Computed values

| crystal | space group | theory | calculated band-gap energy [eV] |
|---|---|---|---|
| HfCuSr2S5 | Cmc21 | HSE06 | 0.00 |
| Mo2InCsO8 | P-3m1 | r2SCAN | 4.67 |
| SnCoBr6 | C2/c | HSE06 | 2.88 |
| VNaK2OF5 | I4mm | HSE06 | 4.18 |